compound	space group	case	method	calculated bandgap [eV]
HfSnO4	Cmmm	-	GW (G0W0 from PBE)	3.73
PtTaS2Se2	P-3m1	+1% biaxial strain in the (0001) plane	MS2	0.00